{"compound": "WLa₂N₃(001) slab", "space_group": "Immm", "method": "r²SCAN", "work function φ [eV]": 1.79}
{"compound": "Pd₃S₄(111) slab", "space_group": "Fd3̄m", "method": "r²SCAN", "work function φ [eV]": 5.13}
{"compound": "Sn₂AgTe₃(101) slab", "space_group": "Immm", "method": "r²SCAN+rVV10", "work function φ [eV]": 4.68}
{"compound": "NiSr₂Ge₃(111) slab", "space_group": "Fmmm", "system": "no spin", "method": "GGA-PBEsol", "work function φ [eV]": 3.50}
{"compound": "CaCu5-type Pt₅Sr(213̄1) slab", "method": "r²SCAN", "work function φ [eV]": 4.53}
{"compound": "TcMoTi(011) slab", "space_group": "Cmcm", "method": "r²SCAN+rVV10", "work function φ [eV]": 4.05}
{"compound": "Co3Ga2Ge2", "space_group": "Immm", "system": "(101) surface", "method": "r²SCAN+rVV10", "work function φ [eV]": 4.87}
{"compound": "Zr5NiSb3", "space_group": "P63/mcm", "system": "(0001) surface, no spin", "method": "GGA-PBEsol", "work function φ [eV]": 3.43}
{"compound": "AgSn2As3", "space_group": "Cc", "system": "(010) surface", "method": "RPBE", "work function φ [eV]": 4.54}
{"compound": "Zr3P", "space_group": "P42/n", "system": "(411) surface", "method": "GGA-PBEsol", "work function φ [eV]": 3.79}
{"compound": "Nb4VZnSb2", "space_group": "I4/mcm", "system": "(110) surface", "method": "r²SCAN", "work function φ [eV]": 4.31}
{"compound": "Zr₈Mg(130) slab", "space_group": "Cmcm", "method": "r²SCAN", "work function φ [eV]": 3.22}
{"compound": "Ir₂MoTi₃(101̄2) slab", "space_group": "P3̄m1", "method": "r²SCAN", "work function φ [eV]": 4.63}
{"compound": "SnZr₃N(150) slab", "space_group": "Cmcm", "method": "r²SCAN", "work function φ [eV]": 3.46}
{"compound": "PdPt3", "space_group": "I4/mmm", "system": "(213) surface", "method": "r²SCAN", "work function φ [eV]": 5.38}
{"compound": "PrB12", "space_group": "Fm-3m", "system": "(110) surface", "method": "r²SCAN", "work function φ [eV]": 3.86}